DFT results

Formula; System; Method; Remark; Migration barrier of the pair of substitutional Ag and a vacancy on Cu sites (along [-101]) [eV]; Migration barrier of the pair of substitutional Ag and a vacancy on Cu sites (along [1-21]) [eV]
Ag diffusion along the Cu(111)/Ti(0001) coincidence interface; matched at 4:3 surface cells, rotated by 30°, Ti strained by -0.6% and -0.6%; PBEsol; "the same calculation in r2SCAN missed its lab check; an idealized interface"; 0.80; 0.80